| Compound | System | Theory | Remark | W–H bond length [Å] | Lower end of the W–W bond-length range [Å] | Longest W-W bond distance [Å] | W–C bond length to the adsorbate [Å] |
|---|---|---|---|---|---|---|---|
| pristine tungsten (110) substrate | surface W atom (bonded to H and 10 W, and to C of the adsorbate; level with the adsorbate-free surface's top heavy atom; one of 3 alike) beside reacted GaMe3 (split into CH3Ga (on W) and 2 × CH3 (on W)), coverage 0.88 per nm² | r2SCAN+rVV10 | other products may be lower | 2.22 | 2.70 | 3.16 | 2.43 |